DFT results

[DFT-PBEsol] BiLa3O3 (space group C2/m, No. 12): atomic volume = 22 Å3/atom
[DFT-HSE06] Au2CdI4 (space group I-42m), on the lattice of Ag2CdI4: theoretical band gap E_g = 1.9 eV